Simulation summary

Q: What does r²SCAN+rVV10 give for Na₂Sr₇O₈(0001) surface (P3̄m1, trigonal)?
A: The electron affinity χ from a semilocal functional is -0.76 eV and the ionization potential (semilocal DFT) is 2.61 eV.